Calculated properties

crystal  symmetry  system  method  remark  result
NbWGeSi$_3$  P4mm, No. 99  neutral germanium vacancy defect (Vac$_{Ge}$), 24-atom cell  MS-PBEl  -  average DOS within approximately ±0.4 eV of the Fermi level 0.424 states/eV per atom
Zr$_2$NbMo$_3$N$_6$  P312, No. 149  hafnium-on-zirconium substitution (Hf$_{Zr}$) (site 1 of 2), 1 in 6  DFT-PBEsol  -  average DOS within approximately ±0.4 eV of the Fermi level 0.375 states/eV per atom
Ni$_{12}$Sn$_3$Sb  P4/mmm, No. 123  -  DFT-PBEsol  -  average DOS within approximately ±0.4 eV of the Fermi level 0.611 states/eV per atom; Hill shear modulus 90.44 GPa; Young's modulus E in the Hill approximation 234.5 GPa; c$_{11}$ 288.1 GPa; c$_{12}$ 143.2 GPa; c$_{13}$ 144.5 GPa
Ba2AuS3  C2/m  Bi substituting for Au, 1 in 5  WC  -  average DOS within approximately ±0.4 eV of the Fermi level 0.115 states/eV per atom
Nb$_3$V$_2$C$_2$N$_3$  P3m1, No. 156  tantalum-on-niobium substitution (Ta$_{Nb}$) (site 1 of 3), 1 in 12  HISS  -  average DOS within approximately ±0.4 eV of the Fermi level 0.364 states/eV per atom
Ti$_5$NbAl$_2$C$_4$  P$\bar{3}$m1, No. 164  lead-on-aluminum substitution (Pb$_{Al}$), 16.7% Pb  DFT-PBEsol  -  average DOS within approximately ±0.4 eV of the Fermi level 0.328 states/eV per atom
HfTiZnGa  I$\bar{4}$m2, No. 119  -  DFT-PBEsol  -  average DOS within approximately ±0.4 eV of the Fermi level 0.771 states/eV per atom
Nb7Au  P4/mmm  Ta substituting for Nb (site 3 of 3), 1 in 28  DFT-HSE06  -  average DOS within approximately ±0.4 eV of the Fermi level 0.666 states/eV per atom
SrIrGaO$_6$  P312, No. 149  zinc-on-gallium substitution (Zn$_{Ga}$), 1 in 6  DFT-r2SCAN  -  average DOS within approximately ±0.4 eV of the Fermi level 0.623 states/eV per atom
TiIrGe  P$\bar{6}$2c, No. 190  -  rMS-RPBEl  -  average DOS within approximately ±0.4 eV of the Fermi level 0.399 states/eV per atom
Co$_2$Al$_5$  P6$_3$/mmc, No. 194  indium-on-aluminum substitution (In$_{Al}$) (next to 10 Al and 3 Co), 1 in 20  DFT-r2SCAN  -  average DOS within approximately ±0.4 eV of the Fermi level 0.267 states/eV per atom
La$_2$AgCu$_3$As$_4$  C222, No. 21  germanium-on-arsenic substitution (Ge$_{As}$) (site 2 of 3), 1 in 12  DFT (LDA)  -  average DOS within approximately ±0.4 eV of the Fermi level 0.213 states/eV per atom
Sc8C4N  R-3m  -  DFT-HSE06  doubtful: the average over energy may be far from the value at the Fermi level itself, and can even change the other way  average DOS within approximately ±0.4 eV of the Fermi level 0.393 states/eV per atom
Hf3S5Te  P3m1  Cl substituting for S (site 3 of 5), 1 in 20  GAM  -  average DOS within approximately ±0.4 eV of the Fermi level 0.287 states/eV per atom
PtAgF$_6$  P$\bar{3}$1c, No. 163  oxygen-on-fluorine substitution (O$_{F}$), 2.78% O  DFT-HSE06  -  average DOS within approximately ±0.4 eV of the Fermi level 0.307 states/eV per atom
TaNbCo$_3$Cu  R3m, No. 160  tungsten-on-tantalum substitution (W$_{Ta}$), 1 in 4  DFT-PBEsol  -  average DOS within approximately ±0.4 eV of the Fermi level 1.342 states/eV per atom
La$_6$NbO$_{12}$  R$\bar{3}$, No. 148  calcium-on-lanthanum substitution (Ca$_{La}$), 1 in 12  DFT-PBEsol  doubtful: the average over energy may be far from the value at the Fermi level itself, and can even change the other way  average DOS within approximately ±0.4 eV of the Fermi level 0.857 states/eV per atom
SrPdZnGa$_2$  I$\bar{4}$m2, No. 119  neutral zinc antisite on the palladium site (Zn$_{Pd}$), 25-atom cell  DFT-HSE06  -  average DOS within approximately ±0.4 eV of the Fermi level 0.380 states/eV per atom
Ba$_4$SrGaAl$_5$  P$\bar{6}$m2, No. 187  indium-on-gallium substitution (In$_{Ga}$), 1 in 4  HSE03  -  average DOS within approximately ±0.4 eV of the Fermi level 0.578 states/eV per atom
Cu$_6$Zn$_6$In  C2/m, No. 12  neutral zinc vacancy defect (Vac$_{Zn}$) (site 3 of 3), 26-atom cell  HSE03  -  average DOS within approximately ±0.4 eV of the Fermi level 0.230 states/eV per atom
TaS$_2$  R$\bar{3}$m, No. 166  -  rev-vdW-DF2  -  average DOS within approximately ±0.4 eV of the Fermi level 0.465 states/eV per atom
Sn$_2$Ge$_5$C  P1, No. 1  -  DFT (LDA)  -  average DOS within approximately ±0.4 eV of the Fermi level 0.076 states/eV per atom
Co$_2$FeAl  Fm$\bar{3}$m, No. 225  lithium-on-cobalt substitution (Li$_{Co}$), 12.5% Li  TM  -  average DOS within approximately ±0.4 eV of the Fermi level 0.376 states/eV per atom; spin polarization near the Fermi level 13.84 %; net spin magnetisation per cell 18.27 Bohr magnetons; largest atomic spin magnetic moment 2.715 Bohr magnetons
Hf2Zr2Ni3As8  P-4m2  Pb substituting for As (site 4 of 4), 12.5% Pb  BEEF-vdW  -  average DOS within approximately ±0.4 eV of the Fermi level 0.505 states/eV per atom